When MgS [P63mc] is calculated with LDA, the calculated band gap is 3.33 eV.